compound & case & functional & remark & result \\
\hline
a-Al2O3 with an OH site density of 7.2 sites/nm² & diethylzinc adsorbed on a full inhibitor layer of (dimethylamino)trimethylsilane (bound by SiMe3(NMe2) + H* → SiC3H9* + C2H7N; 2.7 per nm²), 1.11 nm² cell & r2SCAN+rVV10 & not checked against measurements; one patch of a glass that a learned potential made; the slab has a lower form & molecular adsorption energy, E(surface + molecule) − E(surface) − E(molecule) -0.75 eV \\
clean ruthenium (0001) surface & reaction [C6H8]H* + RuO4 → [C6H8]ORuO2(OH)* at a full inhibitor layer of 1-hexyne (bound by BuCCH → C6H9* + ½ H2; 6.3 per nm²), 1.57 nm² cell, gas at 10 Pa & transition-state theory on rev-vdW-DF2//r2SCAN+rVV10 & not checked against measurements; an unconfirmed saddle; with estimated vibrations & common logarithm of the rate coefficient for the reverse process (per second) at 250 °C -4.1; log10 of the reaction probability per impingement at T = 250 °C -9.6 \\
clean tungsten (110) surface & reaction HfCl4 → HfCl3* + Cl* at a full inhibitor layer of ethanethiol (bound by EtSH → C2H5S* + ½ H2; 6.1 per nm²), less one molecule per cell,, 1.48 nm² cell, gas at 10 Pa & transition-state theory on r2SCAN+rVV10 & not checked against measurements; from a constrained structure, not a true saddle; the product can fall back, so it assumes a further step that takes 1 s; the top may be a constrained point on the way into the layer; the top of the way in, as none of the reaction's own was located; with estimated vibrations & log10 of the net rate per site in s⁻¹ at 150 °C, ignoring competing reactions 1.2 \\
a-SiO2 (4.1 Si-CH3/nm²) & bis(cyclopentadienyl)ruthenium adsorbed, 1.45 nm² cell & transition-state theory on ωB97M-V//r2SCAN+rVV10 & not checked against measurements; one patch of a glass that a learned potential made; the slab may have a lower form & Ea(molecular desorption, 250 °C) in the Arrhenius rate law 0.50 eV; common logarithm of k_des in s⁻¹ for the molecularly adsorbed species leaving intact at 150 °C 10.2; common logarithm of k_des in s⁻¹ for the molecularly adsorbed species leaving intact at 250 °C 11.4; common logarithm of k_des in s⁻¹ for the molecularly adsorbed species leaving intact at 350 °C 12.2; common logarithm of k_des in s⁻¹ for the molecularly adsorbed species leaving intact at 450 °C 12.7 \\